First-principles data

BaLaNiBiO6 (space group Cm, no. 8), germanium on the bismuth site, 1 in 4 | HSE06 (remark: doubtful: it includes the strain energy of another functional's geometry) | substitution energy: -7.24 eV
In5Sn2Bi4 (space group P2/m, no. 10), neutral indium vacancy (site 3 of 3), 33-atom cell | PBEsol | density of states within about 0.4 eV of the Fermi level: 0.497 states/eV per atom
Sr2Y2O5 (space group C2/m) | r2SCAN | shear modulus (Hill average): 53.91 GPa | Young's modulus (Hill average): 140.2 GPa | Poisson's ratio (Hill average): 0.300 | longitudinal speed of sound in a polycrystal: 6.167 km/s | transverse speed of sound in a polycrystal: 3.295 km/s | elastic Debye temperature: 434.0 K
W2Mo2RuRhCo10 (space group Imm2) | vdW-DF2 | magnetic moment: 0.13 μB/atom
Mg2Zn3S5 (space group I-4m2), (100) surface, 5.8 Å film | HSE06 | electron affinity: 3.12 eV
Mg2YBiO6 (space group R3, no. 146), neutral oxygen vacancy (site 2 of 2), 40-atom cell | HSE06 | theoretical widest gap near the Fermi level: 1.869 eV | theoretical gap between filled and empty levels: 1.550 eV
Ni3Pd3C2 (space group C2, no. 5) | BEEF-vdW (remark: doubtful: it includes the strain energy of another functional's geometry) | formation energy: 0.18 eV/atom
InSbSe3 (space group P3m1, no. 156) | HSE06+D3 | theoretical band gap: 0.90 eV [measured: InSbSe3 (α, orthorhombic): band gap = 1.1 eV]
Rh3Cu3Ni2 (space group Amm2) | rMS-RPBEl (remark: doubtful: it includes the strain energy of another functional's geometry) | energy of mixing from Rh3Ni5 and Rh3Cu5 in the Cmmm structure: 29.59 meV/atom
LaPdCuGa(11-20) surface (space group R3m, no. 160), 4.3 Å film | r2SCAN | density of states within about 0.2 eV of the Fermi level: 0.882 states/eV per atom
4Ha-tantalum diselenide, magnesium on the tantalum site (site 3 of 3), 1 in 16 | r²SCAN+D3(BJ)-ATM+SOC | density of states within about 0.4 eV of the Fermi level: 0.560 states/eV per atom
Ba2AgZn3In4 (space group P-4m2, no. 115), neutral interstitial hydrogen atom, 30-atom cell, from the pure elements | HSE06 (remark: doubtful: it includes the strain energy of another functional's geometry) | formation energy: 0.01 eV
BaFeTeO6(11-20) surface (space group P312, no. 149), 7.6 Å film | HISS | magnetic moment: 0.44 μB/atom
Hf2ZrCo (space group Cmc2_1, no. 36) | LDA | density of states within about 0.4 eV of the Fermi level: 1.185 states/eV per atom
Sr3Pd7In2 (space group R-3m, no. 166) | r²SCAN+SOC | density of states within about 0.4 eV of the Fermi level: 0.413 states/eV per atom
AcLaS4(010) surface (space group Cm, no. 8), 7.7 Å film | HISS+SOC | electron affinity: 2.28 eV